Calculated properties

We ran DFT-HSE06 on trigonal MgHg$_{3}$Se$_{3}$Te in P3m1, no. 156 (-1.5% biaxial strain parallel to (11$\bar{2}$0)) and found that its theoretical band gap E$_{g}$ is 0.0 eV.
When monoclinic BaSrGa$_{2}$ in P2$_{1}$/m, no. 11 is calculated with vdW-DF3-opt2, the theoretical band gap E$_{g}$ is 0.0 eV.
When orthorhombic YLu$_{2}$TaO$_{7}$ in Cmcm, no. 63 is calculated with PBE0, the theoretical band gap E$_{g}$ is 5.8 eV.
We ran DFT-HSE06 on tetragonal Re$_{3}$Pt$_{12}$Cu in P4/mmm, no. 123 and found that its theoretical band gap E$_{g}$ is 0.0 eV.